Compound  Case  Functional  H-O bond distance at the defect site [Å]  H···O distance from the defect H atom to the nearest acceptor it points toward [Å]
baddeleyite-type hafnium(IV) oxide  interstitial H neighboring Ti on the Hf site, defect charge +1, C1 point symmetry  HSE06 at r2SCAN's lattice  0.970  2.094